According to DFT-PBEsol, cubic ordered Si₀.₅Sn₀.₅ (F4̄3m) ((111) biaxial strain, ε_∥ = +1.5%, ε_⊥ = 0) (remark: doubtful: the gap is so narrow that the bands may be inverted) has a harmonic mean of the directional hole effective masses of 0.074 mₑ. According to SCAN, tetragonal Br₂Ca₃ClP (P4/mmm) has a harmonic mean of the directional hole effective masses of 0.457 mₑ. At the DFT-PBEsol level, BaNiO3 (P63mc) (+1% biaxial strain in the (10-10) plane) shows a harmonic mean of the directional hole effective masses of 2.076 mₑ, a ΔE vs. the undeformed cell of 1.057 meV per atom and a direction-averaged in-plane stress σ_ip (positive for tension) of 1.631 GPa. According to DFT-PBEsol, rh-In₂O₃ (remark: doubtful) has a harmonic mean of the directional hole effective masses of 1.622 mₑ.